We ran DFT-LDA on ordered Zr0.5Ti0.5Se2 (space group I-4m2) (+3% biaxial strain in the (001) plane) (remark: doubtful) and found that its density of states N(E) averaged over approximately EF ± 0.2 eV is 0.234 states/eV per atom.
When K2SnCSiO7 (space group P21/m) is calculated with SevenNet-0 (machine-learned potential), the shear modulus (VRH average) is 14.50 GPa, the Hill-averaged Young's modulus is 39.27 GPa, the Hill-averaged Poisson ratio is 0.354, the polycrystalline longitudinal sound velocity is 4.639 km/s, the shear sound speed (polycrystalline) is 2.206 km/s and the θD from the mean sound velocity is 291.9 K.
We ran RPBE on CsK3Se6 (space group Cm) and found that its calculated lowest direct bandgap is 0.989 eV.
We ran LAK on SnGe3HfSiN8 (space group Pm) and found that its calculated lowest direct bandgap is 2.267 eV.